HSE06 on r2SCAN geometries run on amorphous InGaZnO_x (In/Ga/Zn molar ratio 2/1/1), Zn atom (bonded to 4 O; 3.80 Å from the defect) at an O vacancy (charge +2; the missing O was bonded to 3 In; nearest metals In at 2.2 Å, In at 2.5 Å, Ga at 2.7 Å, Zn at 2.7 Å and Zn at 2.8 Å) (remark: such values missed their lab check; a learned potential made the glass; includes a lasting rearrangement of the glass) finished: quadrupole coupling C_Q of ⁶⁷Zn = 19.3 MHz
r2SCAN-D4/SMD//B3LYP-D4 run on Si–Si bond cleavage in the SiGe cluster model Si(GeH3)(SiH3)(OH)-SiH3 by OH⁻ in aqueous solution, associative attack at 1 molar etchant, with 3 more water molecules included explicitly (remark: this method missed its lab check) finished: Gibbs energy barrier at 25 °C (largest rise from the reactants or any minimum reached first) = 57.7 kJ/mol, log10 of the Eyring rate per bond in s⁻¹ (25 °C, 1 mol/L of etchant) = 2.7
ωB97M-V//ωB97X-D3(BJ) run on gaseous WCl4(NCMe), name: (acetonitrile)tetrachlorotungsten (remark: not checked against measurements) finished: adiabatic ionization energy = 7.49 eV
scalar-relativistic Hartree-Fock run on an isolated pair of neutral I and Xe atoms, lowest electronic state found, spin-unrestricted (remark: unlike r2SCAN's) finished: net number of unpaired spins (0.6 Å apart) = 3
HSE06 ΔSCF on r2SCAN+rVV10 geometries run on Si(100)-(2×1), with one Cl on each dimer atom, F atom (bonded to Si of the surface; one of 3 alike) of reacted ClF3 (split into Cl (on Si) and 3 × F (on Si)), coverage 0.85 per nm² (remark: not checked against measurements; other products may be lower) finished: core-level F 1s binding-energy shift (relative to F bonded to Cl in gaseous ClF3, the mean over its unlike such atoms) = -1.40 eV
RPBE//rev-vdW-DF2 run on HCl* → Cl* + H* on Al/Sc-terminated Al3Sc(111) (remark: the path may rise further; probably too high; only an estimate, as no saddle converged) finished: activation barrier from the adsorbed reactant = 0.00 eV, energy of the transition state relative to the gas-phase reactant = -0.02 eV
HSE06-D3(BJ)//r2SCAN+rVV10 run on hydroxylated α-quartz SiO2(0001) with 9.7 geminal silanols per nm², etch step (*O)2SiF(OH) + HF(g) + H2O(g) → (*O)SiF2(OH) + *OH + H2O(g) (HF breaking the Si-O back bond, with H2O as the proton's relay), 1.44 nm^2 surface supercell (remark: r2SCAN+rVV10 missed its lab check on barriers; a higher saddle may lie on the way; the saddle covers only a later part of the step) finished: activation barrier (from the adsorbed state) = 1.46 eV, transition-state energy (relative to the separated reactants) = 0.51 eV
optB88-vdW//rev-vdW-DF2 run on reaction tmeda* → CH3N(CH2)CH2CH2N(CH3)CH3* + H* on Al/Ni-terminated NiAl(110), tmeda: tetramethylethylenediamine (remark: the same calculation in rev-vdW-DF2 missed its lab check) finished: activation barrier from the adsorbed reactant = 1.39 eV, energy of the transition state relative to the gas-phase reactant = -0.18 eV
r2SCAN molecular dynamics run on bare W(100) slab, one impact of a neutral 25 eV He atom, incident along the normal, on a line that passes 0.19 Å from W 1.5 Å below the top and 0.21 Å from W 4.7 Å below the top, slab at 0 K (remark: one trajectory, not a mean) finished: kinetic energy of the atoms that stay (at the run's end, after 96 fs) = 0.93 eV, gain in potential energy (at the run's end, after 96 fs) = 0.90 eV, energy carried off by the damping that stands for the surrounding solid (at the run's end, after 96 fs) = 0.01 eV
RPBE on rescaled r2SCAN geometries run on added fluorine atom in amorphous WSi2, in one cell, at the highest saddle of the easiest endless path, with nearby atoms Si 1.70, W 2.15, Si 2.49 Å away, without zero-point energy (remark: not checked against measurements; a most stable site has a host atom moved to another place, and a lower one may have been missed; an unconverged hop may be higher; for H in metallic glasses such barriers are mostly above the measured ones; a learned potential made the glass) finished: activation energy of diffusion = 2.39 eV
HSE06 hybrid DFT run on S_Se in free-standing monolayer 1T-ZrSe2 (remark: the defect holds the carrier little better than the perfect sheet does; such values missed their lab check) finished: transition level above valence band (+2/0) = -0.48 eV, transition level below conduction band (+2/0) = 1.69 eV, transition level relative to the vacuum level (+2/0) = -6.66 eV
optB88-vdW//rev-vdW-DF2 run on Al(C2H5)Cl* fragmentation step giving AlCl* + C2H5* on a θ-CuAl2(001) slab terminated by Al (remark: this method puts whole depositions too far uphill) finished: reaction energy (each species adsorbed separately) = 0.35 eV
r2SCAN+rVV10 run on Ge(111), with one Cl on each top Ge atom, etch step (*Ge)GeCl3 + HCl(g) → *GeH + GeCl4(g) (HCl breaking the last Ge-Ge back bond; once the site has reacted with 2 HCl), 1.25 nm² cell (remark: includes the strain of a crowded layer; its electronic state is in doubt; other bonds change too) finished: zero-point correction to the activation barrier (from the adsorbed state) = -0.05 eV, zero-point correction to the transition-state energy (relative to the separated reactants) = -0.03 eV
transition-state theory on r2SCAN+rVV10 run on single Ru atom adsorbed on the Cu(111) surface at a biaxial tensile strain of 3% (remark: not checked against measurements; only a scale, as the barrier is under 3 kT) finished: rate per path of hopping in the easiest direction (25 °C) = 6.4e+11 s⁻¹, rate per path of hopping in the easiest direction (100 °C) = 7.9e+11 s⁻¹, rate per path of hopping in the easiest direction (250 °C) = 1e+12 s⁻¹, rate per path of hopping in the easiest direction (400 °C) = 1.2e+12 s⁻¹
r2SCAN + spin-orbit coupling run on K2SnBi (Pbcm), geometry optimized at the r²SCAN level, axis convention c < a < b (remark: without dispersion, so weakly bound layers or chains may lie too far apart) finished: product ρλ of resistivity and mean free path (constant mean free path, along a) = 737 ×10⁻¹⁶ Ω m², product ρλ of resistivity and mean free path (constant mean free path, along b) = 565 ×10⁻¹⁶ Ω m², product ρλ of resistivity and mean free path (constant mean free path, along c) = 38.9 ×10⁻¹⁶ Ω m², product ρλ of resistivity and mean free path (constant mean free path, from the conductivity's mean over directions) = 104 ×10⁻¹⁶ Ω m²
r2SCAN + one-dimensional multiphonon theory with HSE06 coupling run on InGaZnO4 (P2/m), Ir on Ga's site, with its cations ordered, net spin 0 μB at charge +2 and 1 μB at charge +1 (remark: a lower electronic state was found; such values missed their lab check badly, and real capture can be far faster) finished: direct multiphonon capture cross-section at 300 K (hole capture at charge +1) = 2.6e-19 cm²
r2SCAN + Landauer transport run on interstitial H at the asymmetric 70° grain boundary (10 -6 -4 1)/(8 -6 -2 -9) in hcp Ru, site ranked 80 of 112 from the most stable by a learned potential, 0.99 solute atoms per nm² (remark: this method missed its lab check on pure metals' clean boundaries) finished: specific resistance added to the clean boundary's = 0.091 fΩ m², specific resistance = 0.851 fΩ m², mean electron reflection probability (incident from the (10 -6 -4 1) grain) = 54.6 %, mean electron reflection probability (incident from the (8 -6 -2 -9) grain) = 60.0 %, Landauer conductance per area = 0.6735 ×10¹⁵ S/m²
a collision-limit estimate on r2SCAN-D4//PBE0-D3(BJ) run on the gas-phase reaction InH2(CF3) → InH2 + CF3 (remark: not checked against measurements) finished: log10 of an upper bound on the high-pressure rate constant in s⁻¹ (200 °C) = -9.3, log10 of an upper bound on the high-pressure rate constant in s⁻¹ (300 °C) = -4.7, log10 of an upper bound on the high-pressure rate constant in s⁻¹ (400 °C) = -1.5
scalar-relativistic Hartree-Fock run on isolated Ar⁰–Ti⁰ atom pair, energies in the center-of-mass system, collision at zero impact parameter, lowest state found (remark: not checked against measurements) finished: distance of closest approach (at 1000 eV) = 0.4751 Å, distance of closest approach (at 3000 eV) = 0.3107 Å
r2SCAN meta-GGA run on bixbyite In2O3 (Ia-3), P_In, Wyckoff 24d, CN = 6 (O), d_avg = 2.19 Å finished: distance from the P atom to its nearest neighbour, O (charge +2) = 1.56 Å, displacement of the P atom from the lattice site (charge +2) = 0.44 Å
r2SCAN-D4//ωB97X-D3(BJ) run on gas-phase dissociation SH(NMe2) → S(NMe2) + H (remark: not checked against measurements) finished: bond dissociation energy at 0 K = 2.77 eV
r2SCAN-D4//ωB97X-D3(BJ) run on intermediate of the gas-phase ligand exchange Ir(acac)(CO)2 + Si2H6 → IrH(CO)2 + CH3C(O)CHC(CH3)OSiH2SiH3, singlet, whose only reacting bonds are the old Ir-O and the new Ir-H; acac: acetylacetonate (remark: not checked against measurements) finished: enthalpy at 298 K relative to the separated reactants = -39.8 kJ/mol
PBEsol on r2SCAN+rVV10 geometries run on (0001)-oriented wurtzite-type Al0.67Sc0.33N between Zr(0001) electrodes at zero bias, 8-cation-layer film, minority cations ordered in zigzag chains, hcp-Zr electrodes strained to the film lattice, monodomain (remark: the same calculation in r2SCAN+rVV10 missed its lab check; an interface reacted; a band edge may be pinned at the Fermi level; includes any change in the interface's bonding) finished: change in the electron barrier on polarization switching (pointing away from the electrode minus toward it) = -0.06 eV
LAK on r2SCAN geometries run on amorphous Ga-Zn oxide (Ga:Zn = 1:1), O atom (neighbours Ga at 1.82 Å (which has 3 O), Ga at 1.86 Å (4 O), Zn at 2.00 Å (4 O); 2.88 Å from the defect) at an O vacancy holding one H (charge 0; as H on metal; the missing O was bonded to 1 Ga and 2 Zn; nearest metals Zn at 1.5 Å, Zn at 2.1 Å, Ga at 2.7 Å, Ga at 3.0 Å and Ga at 3.4 Å) (remark: a learned potential made the glass; this form is never the stable one in HSE06) finished: net s spin on the atom (in its PAW sphere) = 0.006 electrons, net p spin on the atom (in its PAW sphere) = 0.084 electrons